compound; space group; case; theory; remark; result
a free-standing (001) film of 6 cation layers cut from polar orthorhombic (Pca21) Hf0.5Zr0.5O2; -; polar axis c, Hf and Zr in alternate planes, with 4 H2O taken up on each face and 1 × (H⁺ taken off on the positive face and H⁺ added on the negative face) per 26 Å² cell; HSE06 on r²SCAN+rVV10 geometries; "not checked against measurements; some molecules are loosely bound and turn easily; sensitive to the arrangement of H; the k-mesh can miss a band edge"; "IE (positive polar face) 7.36 eV; ionisation energy at the polarisation's negative face 7.40 eV; EA of the positively polarized surface 1.69 eV; χ (P⁻ surface) 1.73 eV; calculated bandgap energy (counting any surface states) 5.67 eV"
indium gallium zinc oxide (InGaZnO₄); P2/m, #10; Cr_Ga defect, Ga and Zn ordered in rows, charge +1, spin 1, about Cs symmetry, nucleus: In with 6 O at 2.14 to 2.23 Å, 3.61 Å from the atom with the most spin, mean of 2 alike; DFT-HSE06; the isotropic part lacks core polarization; "indium-115 isotropic HFC constant 15.1 MHz; b(¹¹⁵In) (A∥ = a + 2b) 1.24 MHz"
GeSi3; P-4m2; Fe on Si's site, an ordered alloy, on the 2g site with 2 Si + 2 Ge neighbours at a mean 2.38 Å; DFT-r2SCAN; -; "no. of unpaired electrons for defect charge 0 4; Fe local moment for q = 0 (PAW sphere) 3.17 Bohr magnetons"
hydroxylated monoclinic HfO₂(001) surface with a bridging OH density of 7.6 nm⁻²; -; reaction O-H* + ZrCp(NMe2)3 → O-Zr(C5H5)(NMe2)2* + HNMe2 (first ligand exchange), 1.06 nm² slab cell; r²SCAN+rVV10; crowded by its periodic images; "d(H–N) at the TS (bond formed) 1.50 Å; d(Zr–O) at the TS (bond formed) 2.45 Å; R(O-H) in the transition-state geometry, bond broken 1.10 Å; R(Zr-N) in the transition-state geometry, bond broken 2.21 Å; lower limit of the transition-state imaginary frequency 129 cm-1"
(Nb, N) co-substituted perovskite SrHfO₃ (1 Nb on Hf sites and 1 N on O sites per 8 formula units); -; stress-free P1 cell, most stable ordering found, pseudocubic frame with a ≤ b ≤ c; DFT-PBEsol; "not checked against measurements; the cell is polar, so this may be a frozen ferroelectric's response; includes local shifts around the defects"; P_ion (formal charges) 4.4 μC/cm2
CH₃CHC* on Si-terminated t-MoSi₂(112); -; -; RPBE//rev-vdW-DF2; "the same calculation in rev-vdW-DF2 missed its lab check; the surface itself rearranges"; formation energy ΔEf with respect to gaseous CH₄ and H₂ 3.55 eV
β-trisilicon tetranitride; P6₃/m, #176; Zn_Si defect, net charge -2 e; DFT-r2SCAN; -; "zinc–nitrogen distance for the 3 closest nitrogen neighbors 1.93 Å; Zn–N bond-stretching stiffness for each of the 3 N atoms closest to Zn 9.4 eV/Å²; distance between Zn and its 4th closest N neighbour 1.93 Å; bond-stretching force constant k between Zn and its 4th closest N atom 8.8 eV/Å²"
In-Ga-Zn oxide (amorphous, 1:1:2 metal atomic ratio); -; "O atom (bonded to 1 Ga and 2 Zn; 3.81 Å from the defect) at an O vacancy holding two H (charge 0; as two H on metals; the missing O was bonded to 2 In and 2 Zn; nearest metals Zn at 2.1 Å, Zn at 2.2 Å, In at 2.2 Å, In at 2.5 Å and Zn at 3.5 Å)"; DFT-r2SCAN; "not checked against measurements; a learned potential made the glass; with the core hole its sign may differ"; "O 1s BE shift (initial state only) vs. mean O BE of the defect-free film -0.28 eV; initial-state O 1s core-level binding energy shift relative to the same atom in the defect-free structure -0.11 eV"